formula  symmetry  system  observed  method  remark  result
barium lead oxide BaPbO$_{3}$  No. 160  -  -  HISS  doubtful  calculated smallest direct gap 1.492 eV
tetragonal rutile SnO$_{2}$  -  -  band gap = 3.7 eV (rutile)  HISS  -  calculated smallest direct gap 4.018 eV
AlSiTe  No. 166  -  -  HSE06  -  calculated smallest direct gap 1.890 eV
Rb$_{2}$AgAsF$_{6}$  No. 225  -  -  N12  without LO-TO splitting  top optical phonon 468 cm⁻¹
tin platinum oxide SnPtO$_{4}$  No. 65  -  -  r2SCAN+rVV10  doubtful: it includes the strain energy of another functional's geometry  energy of formation -1.3 eV per atom
Ir6Zn3ZrAl2  Immm  +1.5% biaxial strain in the (100) plane, other dimensions held  -  BLYP  -  calculated band gap 0.0 eV
Sr$_{2}$Bi$_{2}$O$_{2}$S$_{3}$  No. 12  -  -  MACE-MPA-0 (machine-learned potential)  -  energy of formation -1.6 eV per atom
Ti$_{6}$FeRuRh$_{4}$ intermetallic  No. 139  -  -  OFR2  doubtful: it includes the strain energy of another functional's geometry  energy of formation -0.7 eV per atom